B2GP-PLYP-D3(BJ)//ωB97X-D3(BJ) run on gas-phase dissociative ionization e⁻ + C3F8 → n-C3F7 + F⁺ + 2 e⁻, parent molecule: octafluoropropane (remark: this method's mean absolute error is over its lab check's limit) finished: E_th (thermochemical, 0 K) = 22.55 eV
ωB97M-V//ωB97X-D3(BJ) run on dissociative ionization of gaseous LiI by electron impact to form Li⁺ + I + 2 e⁻ (remark: not checked against measurements) finished: E_th (thermochemical, 0 K) = 8.84 eV
r2SCAN-D4//ωB97X-D3(BJ) run on dissociative ionization of gaseous YCl₂I into YCl₂ + I⁺ + 2 e⁻ by electron impact (remark: not checked against measurements; includes a large, rough spin-orbit shift) finished: E_th (thermochemical, 0 K) = 14.26 eV
B2GP-PLYP-D3(BJ)//ωB97X-D3(BJ) run on gas-phase dissociative electron attachment e⁻ + GeMe3(O2CH) → GeMe3 + O2CH⁻ (remark: not checked against measurements) finished: E_th (thermochemical, 0 K) = 1.14 eV
ωB97M-V//ωB97X-D3(BJ) run on gas-phase dissociative ionization e⁻ + ScCl2(NEtMe) → ScCl2⁺ + NEtMe + 2 e⁻ (remark: not checked against measurements) finished: E_th (thermochemical, 0 K) = 10.95 eV
PBE0-D3(BJ)//ωB97X-D3(BJ) run on gas-phase dissociative ionization e⁻ + MgH(vinyl) → MgH⁺ + C2H3 + 2 e⁻ (remark: not checked against measurements) finished: E_th (thermochemical, 0 K) = 9.95 eV
PBE0-D3(BJ)//ωB97X-D3(BJ) run on electron-induced cleavage of a free AlCl(NH₂) molecule into neutral AlCl, the NH₂⁺ fragment ion and 2 outgoing electrons (remark: not checked against measurements) finished: E_th (thermochemical, 0 K) = 13.61 eV
ωB97M-V//ωB97X-D3(BJ) run on CH₂⁻ formation through loss of neutral SH in DEA to gaseous CH₂SH, parent molecule: sulfanylmethyl radical (remark: not checked against measurements) finished: E_th (thermochemical, 0 K) = 3.21 eV
B2GP-PLYP-D3(BJ)//ωB97X-D3(BJ) run on dissociative ionization of gaseous SnCl₃(O₂CH) into SnCl₂(O₂CH) + Cl⁺ + 2 e⁻ by electron impact (remark: not checked against measurements) finished: E_th (thermochemical, 0 K) = 16.33 eV
PBE0-D3(BJ)//ωB97X-D3(BJ) run on gas-phase ion-pair formation e⁻ + EtCHO → CH3CH2CO⁺ + H⁻ + e⁻, parent molecule: propanal (remark: not checked against measurements) finished: E_th (thermochemical, 0 K) = 9.92 eV
PBE0-D3(BJ)//ωB97X-D3(BJ) run on gas-phase dissociative electron attachment e⁻ + SiMe3(NCO) → SiMe2(NCO) + CH3⁻ (remark: not checked against measurements) finished: E_th (thermochemical, 0 K) = 3.89 eV
r2SCAN-D4//ωB97X-D3(BJ) run on the gas-phase dissociative electron attachment e⁻ + ZrCp(OH) → ZrCp⁻ + OH (remark: not checked against measurements) finished: E_th (thermochemical, 0 K) = 4.87 eV
B2GP-PLYP-D3(BJ)//ωB97X-D3(BJ) run on electron-induced heterolytic cleavage WClBr₂ → WClBr⁺ + Br⁻ in the gas phase (remark: not checked against measurements) finished: E_th (thermochemical, 0 K) = 8.52 eV
B2GP-PLYP-D3(BJ)//ωB97X-D3(BJ) run on Cl⁻ + SiCl₂(OCH₂CF₃)⁺ (rearranged) ion-pair channel of gas-phase SiCl₃(OCH₂CF₃) under electron impact (remark: not checked against measurements) finished: E_th (thermochemical, 0 K) = 7.86 eV
B2GP-PLYP-D3(BJ)//ωB97X-D3(BJ) run on electron-induced heterolytic cleavage GaH₃ → GaH₂⁺ + H⁻ in the gas phase (remark: not checked against measurements) finished: E_th (thermochemical, 0 K) = 9.80 eV
r2SCAN-D4//ωB97X-D3(BJ) run on electron-induced cleavage of a free HfF₃(OH) molecule into neutral HfF₃, the OH⁺ fragment ion and 2 outgoing electrons (remark: not checked against measurements) finished: E_th (thermochemical, 0 K) = 18.65 eV